Formula	Space group	Case	Theory	Remark	Highest zone-center phonon frequency [cm-1]
CdLi₂SiSe₄	I4̄2m	-	SevenNet-0 (machine-learned potential)	without LO-TO splitting	396
ZnHg₅S₂Te₄	Cm	-	PET-OMat-S (machine-learned potential)	without LO-TO splitting	269
C₁₂H₁₂N₂Te₂	P1̄	pressure: 2 GPa	rVV10	without LO-TO splitting	3148
Sn₂AlLiO₆	Pmm2	-	rigid-ion Morse (force field)	without LO-TO splitting	813
SnAg₈	I4/mmm	-	PET-OMat-S (machine-learned potential)	without LO-TO splitting	134
SnTiF6	Fm-3m	-	LDA	without LO-TO splitting	641
C₅H₁₀N₂NiO₈	P1̄	-	rVV10	without LO-TO splitting	3390
Ti₂LaLiO₆	R3	-	SevenNet-l3i5 (machine-learned potential)	without LO-TO splitting	783
Ga₃Co₄Mg	R3̄m	-	PET-OMat-S (machine-learned potential)	without LO-TO splitting	347
Ba3BiAs4	Immm	-	HSE06	without LO-TO splitting	245
ZrAgP₂	P4/nmm	-	MACE-MPA-0 (machine-learned potential)	without LO-TO splitting	278
Sn₂Pt₅	P4/mmm	-	PET-OMat-S (machine-learned potential)	without LO-TO splitting	196
Cu₁₃Pd₂	P1̄	-	MEAM (force field)	without LO-TO splitting	217
ZnRu₄Nb₃	R3̄m	-	PBEsol	without LO-TO splitting	227
Cd7HgSe7Te	P3m1	-	Stillinger-Weber (force field)	without LO-TO splitting	255
C26H10F4S4	P21/c	-	rVV10	without LO-TO splitting	3151
ZnCu₂LiSc₄	R3̄m	-	PBEsol	without LO-TO splitting	375
PtLaGeSi	Cmcm	-	PBEsol	without LO-TO splitting	336
Sn₃Hg₅	P4/mmm	-	PBEsol	without LO-TO splitting	94
Hg₃Cd₄Se₃Te₄	R3m	-	PET-OMAD-S (machine-learned potential)	without LO-TO splitting	179
C₁₂H₄Br₄O₂	P2₁/c	-	HSE06+D3(BJ)	without LO-TO splitting	3246
MgHg4S3Te2	R3m	-	PET-OMat-S (machine-learned potential)	without LO-TO splitting	265
pyrochlore-type scandium pyrosilicate	-	-	r2SCAN	without LO-TO splitting	877
TiScGeN	P3̄m1	-	HSE06	without LO-TO splitting	567